Computed values

Hf5In2 (P-1, #2), Ga-for-In substitution (GaIn), 1 in every 8 substituted by DFT-HSE06 -> near-Fermi-level density of states (DOS, window half-width ≈ 0.4 eV) 0.689 states/eV per atom
silver aluminum telluride (AgAlTe2), (010) slab, roughly 9 Å in thickness, corresponding to a {110} face of the cubic parent by PBEsol+D3(BJ) -> EA 4.13 eV
V3Ru (Cmcm, #63), (001) slab, 8.4 Å thick film by DFT-PBEsol -> surface energy γ 3.12 J m⁻²
Sr8Sn6SiGe (Fmm2) by BEEF-vdW (remark: doubtful: it includes the strain energy of another functional's geometry) -> heat of formation -0.61 eV per atom
BiSbSeTe2, Ge-for-Sb substitution (GeSb) in a sheet, 1 in every 7 substituted by DFT-HSE06 -> theoretical largest gap near E_F 0.819 eV, largest local spin magnetic moment μ_spin 0.139 μ_B
Mo3RuCo2Si3 (P3m1, #156) by DFT-r2SCAN -> lattice parameter a 3.944 Å, cell parameter along the c axis 9.900 Å, crystal density 7.359 g/cc, mean nearest-neighbor separation 2.398 Å, closest atom–atom distance 2.356 Å
IrPTe (Pbca, #61) by TASK -> theoretical lowest direct band-gap energy E_dir 1.420 eV
TiNb2Ge (Cmcm, #63) by BEEF-vdW (remark: doubtful: it includes the strain energy of another functional's geometry) -> heat of formation -0.25 eV per atom
Y6Ag6Al15Ge (P1, #1) by N12 -> near-Fermi-level density of states (DOS, window half-width ≈ 0.4 eV) 0.386 states/eV per atom
RbKN4 (C2/m, #12), (010) slab, 4.4 Å thick film by DFT (LDA) -> near-Fermi-level density of states (DOS, window half-width ≈ 0.2 eV) 0.816 states/eV per atom
silicon disulfide (SiS2) (Pna2_1, #33), (100) slab, 11.7 Å thick film by DFT-PBEsol -> surface energy γ 0.66 J m⁻²
LaPdGa2Si (C2), Ni substituting for Si, 1 in 5 by DFT-PBEsol -> near-Fermi-level density of states (DOS, window half-width ≈ 0.4 eV) 0.407 states/eV per atom
IrCo3Te8 (C2/m, #12), two-dimensional (2D) nanosheet, 1L by MS-PBEl (remark: doubtful) -> electron work function 4.95 eV
Pd6SnSb2 (P-62m, #189) by DFT-PBEsol -> heat of formation -0.49 eV per atom
Pt3Ni (I4/mmm, #139), (100) slab, 7.7 Å thick film by DFT-PBEsol -> electron work function 5.56 eV
Pd2Ge (P31m, #157), In-for-Ge substitution (InGe) (site 1 of 2), 1 in every 9 substituted by rev-vdW-DF2 (remark: doubtful: it includes the strain energy of another functional's geometry) -> substitution energy 0.69 eV
TaPt2S3Se3 (P3m1, #156), neutral S monovacancy (VS) (site 2 of 3), 36-atom supercell, referenced to the pure elements by r2SCAN+D3(BJ) -> energy of formation 2.14 eV
AlBSb2 (I-42d) by DFT-PBEsol -> heat of formation 0.40 eV per atom
Sn3Ge13 (Cm, #8), Al-for-Sn substitution (AlSn) (site 3 of 3), 1 in every 6 substituted by PET-MAD-S 1.6 (machine-learned potential) -> substitution energy -0.25 eV
Ca3HfZr2N6 (C2/m), (100) surface, 14.1 Å film by PET-OMat-S (machine-learned potential) -> surface energy γ 0.92 J m⁻²
strontium orthogermanate (Sr2GeO4) (I4/mmm, #139) by DFT (LDA) (remark: doubtful) -> harmonic average of the effective mass of holes over crystal directions 1.278 m0
BaSrY2F10 (C2/m, #12) by DFT-PBEsol -> CBM effective mass 0.63 m0
LuS2 (C2/m, #12) by DFT-PBEsol -> CBM effective mass 0.36 m0
CsCl-type iron monosilicide, Sb-for-Si substitution (SbSi), 1 in every 16 substituted by DFT-PBEsol -> substitution energy 3.75 eV
HfCuGaAl (Pmmm, #47), Zn-for-Ga substitution (ZnGa), 1 in every 8 substituted by DFT-HSE06 -> near-Fermi-level density of states (DOS, window half-width ≈ 0.4 eV) 0.286 states/eV per atom
scheelite-type BaWO4 (I41/a) by GW (G0W0 from r2SCAN) -> theoretical largest gap near E_F 7.130 eV, theoretical energy gap between occupied and unoccupied states 7.130 eV
Hf2TaSe6 (R-3, #148) by HSE06+D3(BJ) (remark: doubtful: it includes the strain energy of another functional's geometry) -> heat of formation -1.26 eV per atom
RuIr4 (R-3m, #166), (10-11) slab, 7.0 Å thick film by DFT-r2SCAN -> theoretical band gap E_g 0.00 eV
InAl9Sb10 (P1, #1), Ti-for-Al substitution (TiAl) (site 9 of 9), 1 in every 18 substituted by rVV10 -> net spin magnetisation per cell 1 μ_B, largest local spin magnetic moment μ_spin 0.823 μ_B
Fe13Co2Ir (P4/mmm) by DFT-HSE06 -> net magnetic moment μ 2.63 μB per atom
Hg2Zn3S4Se (Cm, #8), (010) slab, 5.9 Å thick film by DFT-PBEsol -> VBM depth below vacuum 5.78 eV
NbWMo14 (P4/mmm, #123) by DFT-PBEsol -> near-Fermi-level density of states (DOS, window half-width ≈ 0.4 eV) 0.599 states/eV per atom